DFT results

r2SCAN+rVV10 run on film of lithium (110) (Im3̄m) on Nb₃S₄ (101̄0) (P6₃/m) finished: work of separation = 2.01 J/m², shortest distance across = 2.39 Å, contact potential = -1.68 eV